Calculated properties

| formula | symmetry | theory | heat of formation [eV atom⁻¹] |
|---|---|---|---|
| Bi3Ir4SbP4 | #1 | PET-OMat-S (machine-learned potential) | -0.4 |